{"formula": "sapphire (Al2O3)", "case": "Ni-on-Al substitution, net spin moment: 2 μB for charge -1, 1 μB for charge -2", "xc": "hybrid DFT (HSE06)", "remark": "such energies were too low in their lab check", "vertical excitation energy from the defect level to the CBM, initial charge state -2 [eV]": 2.59, "E_em for hole capture at q = -2 (vertical, if radiative) [eV]": 5.53}
{"formula": "HfO2", "sg": "Pca21", "case": "Zr on Hf's site, net spin 0 μB at charge 0 and 1 μB at charge -1", "xc": "DD-r²SCAN", "remark": "such values missed their lab check", "vertical excitation energy from the defect level to the CBM, initial charge state -1 [eV]": 1.78, "E_em for hole capture at q = -1 (vertical, if radiative) [eV]": 5.09}
{"formula": "zinc-blende GaAs", "sg": "F-43m", "case": "vacancy of As next to interstitial H, net spin 0 μB at charge +2 and 1 μB at charge +1, in a metastable form at charge +1", "xc": "DFT (r2SCAN)", "remark": "one charge is never the lowest (negative U); such energies were too low in their lab check", "vertical excitation energy from the defect level to the CBM, initial charge state +1 [eV]": 0.94, "vertical excitation energy from the VBM to the defect level, initial charge state +2 [eV]": 0.91}
{"formula": "indium gallium zinc oxide InGaZnO4", "sg": "P2/m, No. 10", "case": "complex formed by a W-on-In substitution and a Sn-on-In substitution, cation-ordered, two In sites, one 6-fold O-coordinated at a mean 2.19 Å, the other 6-fold O-coordinated at a mean 2.19 Å, total moment 1 μB (charge +3) and 2 μB (charge +2), metastable at charge +2", "xc": "hybrid DFT (HSE06)", "remark": "the pair isn't bound at some charges; such energies were too low in their lab check", "vertical excitation energy from the defect level to the CBM, initial charge state +2 [eV]": 1.64, "E_em for hole capture at q = +2 (vertical, if radiative) [eV]": 1.38}
{"formula": "wurtzite ZnO", "case": "Sn-on-Zn substitution, net spin moment: 0 μB for charge +2, 1 μB for charge +1", "xc": "HISS", "remark": "such values missed their lab check", "vertical excitation energy from the defect level to the CBM, initial charge state +1 [eV]": 1.10, "E_em for hole capture at q = +1 (vertical, if radiative) [eV]": 2.36}
{"formula": "hafnium zirconium oxide HfZrO4", "sg": "Pc, No. 7", "case": "complex formed by an O vacancy defect and a La-on-Zr substitution, on the O sublattice with 1 Hf and 2 Zr neighbours, average bond length 2.11 Å, total magnetization 0 μB for q = -1 and 1 μB for q = -2", "xc": "HISS", "remark": "one charge is never the lowest (negative U); such values missed their lab check", "vertical excitation energy from the defect level to the CBM, initial charge state -2 [eV]": 1.44}
{"formula": "C-type Y2O3", "case": "Bi-on-Y substitution, Y sublattice position coordinated by 6 O atoms, mean separation 2.28 Å, total spin magnetization 1 μB (charge state -3), 0 μB (charge state -4)", "xc": "DD-r²SCAN", "remark": "one charge is never the lowest (negative U); it has rearranged away from the named sites; the same atoms are lower as another defect; such values missed their lab check", "vertical excitation energy from the defect level to the CBM, initial charge state -4 [eV]": 1.92}
{"formula": "anatase (TiO2)", "case": "Ti vacancy defect, spin magnetic moments of 2 and 1 μB in charge states 0 and -1, respectively, metastable in charge state -1", "xc": "DFT (r2SCAN)", "remark": "one charge is never the lowest (negative U); such energies were too low in their lab check", "vertical excitation energy from the defect level to the CBM, initial charge state -1 [eV]": 2.35}